Simulation summary

formula & functional & elastic constant C33 [GPa] & elastic constant C44 [GPa] & elastic constant C66 [GPa] & experiment \\
\hline
CsCl-type YMg & HSEsol & 61.1 & 45.5 & 45.5 & C44 39 GPa \\